| Compound | Space group | Case | Method | Remark | Result |
|---|---|---|---|---|---|
| copper thiophosphate | P4̄3m, no. 215 | - | DFT-r2SCAN | - | absorption cross section per unit volume of a small sphere in water from 400 to 700 nm 6.2 μm²/μm³; absorption cross section per unit volume of a small sphere in water from 700 to 1350 nm 2.3 μm²/μm³ |
| AlYBaS₄ | P2₁/m, no. 11 | - | r2SCAN+rVV10 | elastically unstable | stiffness coefficient c46 -7.1 GPa |
| PmRbSe₂ | R3̄m, no. 166 | - | r2SCAN+rVV10 | 4f levels left out | E_hull 0.0 meV/atom; crystal density 5.08 g cm⁻³ |
| AgMg₄Y₃ | P4/mmm, no. 123 | - | DFT-r2SCAN | - | bulk modulus B0 47 GPa |
| PuBiCeO₂ | I4mm, no. 107 | - | DFT-r2SCAN | - | ΔEf -2.74 eV per atom |
| Y2Ni5Cu5 | Pmmm | - | DFT-r2SCAN | - | closest Ni–Cu contact distance 2.42 Å; first-neighbor distance r(Cu–Cu) 2.44 Å; closest Y–Cu contact distance 2.81 Å |
| Y4Ni11In20 | C2/m | - | DFT-r2SCAN | - | reflectivity (450 nm) 52 %; reflectivity (550 nm) 52 %; reflectivity (633 nm) 54 %; reflectivity (650 nm) 54 % |
| C₁₀H₁₃ClN₃O₃P | P1̄, no. 2 | - | r2SCAN+rVV10 | - | average Bader volume of C 9.2 Å³; average Bader volume of H 6.4 Å³; average Bader volume of P 3.4 Å³; average Bader volume of O 16.4 Å³; average Bader volume of N 15.8 Å³; average Bader volume of Cl 29.8 Å³ |
| FeC₆O₄Cl₂·3H₂O | C2/c, no. 15 | - | r2SCAN+U+rVV10 | - | hydrostatic pressure coefficient of the energy gap -101 meV/GPa; calculated volumetric deformation potential of the energy gap 2.30 eV; calculated V(∂Eg^dir/∂V) 1.57 eV; d(log moment)/d(log volume) -0.15; inverse volume compressibility 22.8 GPa |
| Zn₉Au₂Sr₃ | Immm, no. 71 | - | DFT-r2SCAN | - | plasma energy 4.21 eV; √⟨v_F²⟩ 6.36 ×10⁵ m/s; ρλ 19.1 ×10⁻¹⁶ Ω m²; minimum unscreened plasma frequency 3.87 eV; max. plasma freq. 4.82 eV; best-axis ρλ 14.7 ×10⁻¹⁶ Ω m² |
| β-tin(II) pyrophosphate | P1̄, no. 2 | - | r2SCAN + SOC | - | energy separation of the spin-split valence bands 0.00 meV; k-linear spin-splitting coefficient of the valence band 0.00 eV Å; conduction-band spin splitting Δc 0.00 meV; conduction-band spin-splitting coefficient α 0.00 eV Å |
| La₆Si₂Te₃Se | C2/m, no. 12 | - | r2SCAN+rVV10 | - | cell volume per atom 31.8 Å³ per atom |
| GaAu₅Eu | I4̄m2, no. 119 | 151Eu Mössbauer effect | DFT-r2SCAN | - | Eu Mössbauer shift δ (w.r.t. EuF₃) -8.9 mm/s; quadrupole coupling eQV_zz at the Eu site -3.99 mm/s; EFG Vzz (Eu) -3.18 ×10²¹ V/m²; Eu quadrupolar asymmetry parameter ηQ 0.00 |
| TiWB2 | Amm2 | - | DFT-r2SCAN | - | cell volume per atom 10.2 Å³ per atom |
| UCsTeO₆ | Imma, no. 74 | - | DFT-r2SCAN | - | EFG Vzz (Cs) 1.56 ×10²¹ V/m²; Cs quadrupolar asymmetry parameter ηQ 0.49; size of the Cs NMR quadrupolar coupling CQ 0.130 MHz; frequency of the uppermost Cs NQR line 0.027 MHz; EFG Vzz (Te) 11.3 ×10²¹ V/m²; Te quadrupolar asymmetry parameter ηQ 0.13 |
| AuCrSnS3 | Cmcm | - | DFT-r2SCAN | - | calculated V(∂Eg^dir/∂V) 0.06 eV; d(log moment)/d(log volume) 0.40; inverse volume compressibility 60.5 GPa |
| Ir₆CrMo | P6̄m2, no. 187 | - | DFT-r2SCAN | - | ΔEf -0.28 eV per atom |
| TcAg₃Br₇ | Cm, no. 8 | - | r2SCAN+rVV10 | - | ΔEf -0.43 eV per atom |
| FeMnP₂ | Pmc2₁, no. 26 | - | DFT-r2SCAN | - | average Bader volume of Mn 9.3 Å³; average Bader volume of Fe 9.5 Å³; average Bader volume of P 14.3 Å³ |
| platinum(II) bromide | R3̄m, no. 166 | - | r2SCAN+rVV10 | - | CBM effective mass 1.90 m_e |
| Sc₃AsO₇ | C222₁, no. 20 | - | DFT-r2SCAN | - | CBM effective mass 1.60 m_e |
| C₁₄H₁₆Cl₂N₂O₆ | P1̄, no. 2 | - | r2SCAN + SOC | - | energy separation of the spin-split valence bands 0.00 meV; k-linear spin-splitting coefficient of the valence band 0.00 eV Å; conduction-band spin splitting Δc 0.00 meV; conduction-band spin-splitting coefficient α 0.00 eV Å |
| CsSbAs₂O₈ | P3̄, no. 147 | - | r2SCAN shifted to the HSE06 gap | - | absorption threshold for vertical transitions at α = 1 μm⁻¹ 4.93 eV; calculated absorption onset relative to the band gap 0.50 eV; absorption threshold for vertical transitions at α = 10 μm⁻¹ 5.55 eV; direct absorption coefficient at 589 nm 0.00 per μm; ideal solar cell efficiency for a 0.5 μm thick absorber with direct absorption only 0.0 % |
| InAgZr₄ | Cmmm, no. 65 | - | DFT-r2SCAN | - | wavelength of the reflectance dip 580 nm; R at the reflectance dip 54 % |
| C₁₄H₁₂N₂NiO₄ | P2₁/c, no. 14 | - | r2SCAN+rVV10 | - | hole effective mass along [100] 1.5 m_e |
| Hf3O3N2 | Cmc21 | - | DFT-r2SCAN | - | bulk modulus B0 193 GPa |
| Be₂ICl₃ | Cm, no. 8 | - | r2SCAN+rVV10 shifted to the HSE06 gap | - | n(589 nm) at 22° from the a axis 1.71; n at 589 nm along the indicatrix axis 47° from the crystallographic c axis 1.79; n (E ∥ b, λ = 589 nm) 1.79 |
| La4CrOSe6 | Pmn21 | - | DFT-r2SCAN | - | La 5d orbital occupancy per atom 1.4; centre of gravity of the occupied La 5d states with respect to the top of the valence band -3.51 eV; La 4f orbital occupancy per atom 0.2; centre of gravity of the occupied La 4f states with respect to the top of the valence band -2.66 eV; Cr 3d orbital occupancy per atom 4.7; centre of gravity of the occupied Cr 3d states with respect to the top of the valence band -2.09 eV |
| calcium zirconium selenide | Pnma, no. 62 | - | r2SCAN+rVV10 shifted to the HSE06 gap | - | n(0) 2.96; clamped-ion dielectric permittivity ε(∞) 8.77; refractive index n (λ = 589 nm) 3.47; long-wavelength Δn 0.247; birefringence Δn at 589 nm 0.490; absorption threshold for vertical transitions at α = 1 μm⁻¹ 1.45 eV |
| In₇Pt₂Sc | I4/mmm, no. 139 | - | DFT-r2SCAN | - | average QTAIM charge of Sc 1.38 e; average QTAIM charge of Pt -1.30 e; average QTAIM charge of In 0.17 e |
| V₂GaTe₄ | C2/m, no. 12 | - | r2SCAN+rVV10 | - | modulus of rigidity (G) 21.4 GPa; Young's modulus 55.5 GPa; lateral contraction ratio ν 0.30; crystal density 6.31 g cm⁻³; inverse volume compressibility 44.9 GPa; universal anisotropy 1.3 |
| MoWNb₄ | Cmmm, no. 65 | - | DFT-r2SCAN | - | closest Nb–Mo contact distance 2.78 Å; closest Nb–W contact distance 2.78 Å |